Calculated properties

- SiO2(101) surface (α-cristobalite) bearing 4.9 OH/nm² as single silanols, reaction OH* + CF3COOH → O2CCF3* + H2O (surface group's replacement), lateral cell area of 1.63 nm²: r2SCAN+rVV10 (remark: the saddle covers only a later part of the step) Bader charge of the reacting Si atom at the transition state 3.36 e, Bader charge of the reacting H atom at the transition state 0.63 e